Simulation summary

PtSnSe, (100)-cut slab, thickness of about 9 Å, with substitution of the outermost Sn by Si / r²SCAN / calculated E_gap 0.31 eV
tetragonal Ba₂Rh (P4₂/mnm), (001) surface plane, slab thickness = 11.4 Å / HSE / calculated E_gap 0.00 eV
Ir2ZnAl (Fm-3m), (110) surface, 10.6 Å film / HSE / calculated E_gap 0.00 eV
monoclinic silicon monotelluride (SiTe) (C2), ultrathin sheet, thickness 1 layer / HSEsol / calculated E_gap 1.06 eV [experiment: bulk SiTe (amorphous): optical gap = 1.24 eV (mobility edge to mobility edge transition, pump-probe reflectivity)]
orthorhombic HfPtPd₂ (Cmcm), (001) surface plane, slab thickness = 4.6 Å / HSE12s / calculated E_gap 0.00 eV
tetragonal TiCrN (P4/nmm), (100) surface plane, slab thickness = 4.4 Å / HSE (remark: doubtful) / calculated E_gap 0.00 eV
cubic Cs₂TaI₆ (Fm-3m) / DFT-LDA / calculated E_gap 0.00 eV
monoclinic Ta₂Nb₄MoW₅ (Cm) / r²SCAN / calculated E_gap 0.00 eV
Au2Ag6Sb (Immm), (010) surface, 4.3 Å film / r2SCAN+rVV10 / calculated E_gap 0.00 eV
LiTaRuSi (F-43m), (110) surface, 10.6 Å film / r2SCAN+SOC / calculated E_gap 0.00 eV
CaMnFeGe2 (I-4m2) / HSE12s / calculated E_gap 0.00 eV
monoclinic HfLi₄Hg (C2/m) / HSE / calculated E_gap 0.00 eV
cubic Ra₂YMoO₆ (Fm-3m), (110) surface plane, slab thickness = 6.0 Å / HSE / calculated E_gap 0.00 eV
trigonal TiMo₂RuN₄ (P-3m1) / HSE / calculated E_gap 0.00 eV
Ag3SeF2 (Immm), (010) surface, 10.3 Å film / GGA-PBEsol / calculated E_gap 0.00 eV
trigonal SrIrGaO₆ (P312), (11-20) surface plane, slab thickness = 10.3 Å / DFT-LDA (remark: doubtful: the gap is so narrow that the bands may be crossed or inverted) / calculated E_gap 0.08 eV
orthorhombic MgZr₃Pt₂PdIn₂ (Amm2), (010) surface plane, slab thickness = 6.5 Å / HSE / calculated E_gap 0.00 eV
hexagonal MnRhAs (P6₃mc) / r²SCAN / calculated E_gap 0.00 eV
TaPt₂, (001)-cut slab, approximately 8 Å in thickness, {11-20}-oriented in the parent hexagonal frame, vanadium in place of the outermost tantalum / HSE03 / calculated E_gap 0.00 eV
tungsten digermanide (WGe₂), (101)-cut slab, thickness of about 12 Å, with substitution of the outermost Ge by Al / HSE / calculated E_gap 0.00 eV
monoclinic BaAgVTe₃ (P2₁/m), (100) surface plane, slab thickness = 7.8 Å / HSE / calculated E_gap 0.95 eV
cubic Ca₂PdAu (Fm-3m) / HSE / calculated E_gap 0.00 eV
monoclinic Sc₃BiS₆ (P2₁/m) / HSE / calculated E_gap 2.45 eV
orthorhombic MnFeGe (Pmmn), (010) surface plane, slab thickness = 7.5 Å / r²SCAN / calculated E_gap 0.00 eV